Simulation summary

When ordered Cd$_{0.25}$Zn$_{0.75}$Se$_{0.25}$Te$_{0.75}$ [R3m] (at 8 gigapascals) is calculated with PET-OMAD-S (machine-learned potential), the volume is 25 Å³/atom.
We ran MACE-MPA-0 (machine-learned potential) on MgScTiCSn [Pmmm] (+0.75% uniaxial strain along [010]) and found that its volume is 17 Å³/atom.
We ran GGA-PBEsol on Ga2AlAs3 [C222] and found that its volume is 23 Å³/atom.
When ordered Cd$_{0.2}$Mg$_{0.2}$Zn$_{0.6}$S$_{0.4}$Te$_{0.6}$ [Cm] is calculated with r2SCAN meta-GGA, the volume is 27 Å³/atom.